{"formula": "In-doped wurtzite AlN with In on 16.7% of cation sites", "case": "(0001) monodomain film, in-plane biaxial strain +1%, a single quasi-random Al40In8N48 configuration", "xc": "r2SCAN+rVV10", "e33 (clamped-ion) [C m⁻²]": -0.47, "internal-strain part of the piezoelectric stress constant e33 [C m⁻²]": 2.02, "clamped-ion elastic stiffness C33 [GPa]": 431}
{"formula": "surface obtained from clean α-Al2O3(0001) by exchanging 7.3 O/nm² for 2 F apiece", "case": "reaction O(surface) + 2 HF(g) → 2 F(surface) + H2O(g), surface unit cell of 1.37 nm²", "xc": "RPBE//r2SCAN+rVV10", "remark": "not checked against measurements; a rebuilt layer, which a real surface needn't reach", "mean ΔE_rxn from zero up to this coverage [eV]": -1.99, "mean differential reaction energy over the coverage step from 5.1 per nm² to this coverage [eV]": -1.33}